First-principles data

| Formula | Symmetry | Theory | Result |
|---|---|---|---|
| Rb3Y3ZrTe8 | R-3m | r2SCAN+rVV10 | electrons per atom (filled shells, Rb 4p) 6.0; band centre from the valence band top (filled shells, Rb 4p) -11.38 eV; electrons per atom (filled shells, Y 4d) 1.8; electrons per atom (filled shells, Zr 4d) 2.6; electrons per atom (filled shells, Te 5s) 1.8; band centre from the valence band top (filled shells, Te 5s) -10.29 eV |
| C<sub>20</sub>H<sub>13</sub>ClS | P-1 | r2SCAN+rVV10 | formation energy 0.02 eV/atom |
| cubic TmNi₄In | F4̄3m | r²SCAN | absorption of a small sphere in water (400 to 700 nm) 21 μm²/μm³; absorption of a small sphere in water (700 to 1350 nm) 4.2 μm²/μm³ |
| TiIrGa<sub>5</sub> | P4/mmm | r²SCAN | wavelength (dip in reflectance) 410 nm; reflectance (dip in reflectance) 47 % |
| ScMgZr2C | P4/mmm | r²SCAN | states at the Fermi level per eV per atom of its element (Sc 3d) 0.55; states at the Fermi level per eV per atom of its element (Zr 4d) 0.75; states at the Fermi level per eV per atom of its element (C 2p) 0.077 |
| Sr<sub>6</sub>RhPd | Amm2 | r2SCAN+rVV10 | colour CIELAB (L*) 78; colour CIELAB (a*) -1; colour CIELAB (b*) 4; colour CIELAB (C*) 4 |
| cubic barium cerium oxide | - | r²SCAN | mean Bader charge (Ba) 1.61 e; mean Bader charge (Ce) 2.32 e; mean Bader charge (O) -1.31 e |
| Ca4ZnIn3 | P4/mmm | r²SCAN | unscreened plasma energy of free electrons 5.71 eV; least unscreened plasma energy over polarisations 4.94 eV; lowest plasmon 11.48 eV; plasmonic quality −ε1/ε2 at 633 nm 0.62; sunlight absorbed by an opaque piece 32 %; daylight through a 10 nm film 35 % |
| Gd6WO12 | R-3 | r²SCAN | elastic constant (C15) 3.7 GPa |
| AgHgSI | P2<sub>1</sub>2<sub>1</sub>2<sub>1</sub> | r2SCAN+rVV10 | distance to the next valence band 0.00 eV |
| SbOF<sub>3</sub> | P2<sub>1</sub>2<sub>1</sub>2<sub>1</sub> | r²SCAN | nearest neighbours (Sb–F) 1.86 Å; nearest neighbours (Sb–O) 1.90 Å |
| Sc<sub>4</sub>PdGa | Cm | r²SCAN | states at the Fermi level 0.70 per eV per atom |
| Ni<sub>5</sub>ZnP | P4/mmm | r²SCAN | elastic constant (C11) 282 GPa; elastic constant (C12) 164 GPa; elastic constant (C13) 158 GPa; elastic constant (C33) 272 GPa; elastic constant (C44) 104 GPa; elastic constant (C66) 111 GPa |
| NH4Zr2(PO4)3 | R3c | r²SCAN | field gradient Vzz (N) -0.63 ×10²¹ V/m²; field gradient's asymmetry (N) 0.00; quadrupole coupling size (N) 0.311 MHz; highest NQR line (N) 0.234 MHz; field gradient Vzz (P) -0.59 ×10²¹ V/m²; field gradient's asymmetry (P) 0.43 |
| La<sub>4</sub>Pt<sub>3</sub>Cu | Pm | r²SCAN | elastic constant (C11) 103 GPa; elastic constant (C12) 73.2 GPa; elastic constant (C13) 60.3 GPa; elastic constant (C22) 106 GPa; elastic constant (C23) 63.8 GPa; elastic constant (C33) 100 GPa |
| CuZnSe2 | R3m | r²SCAN | interband ε2 (3 eV) 0.88; interband ε2 (5 eV) 3.9 |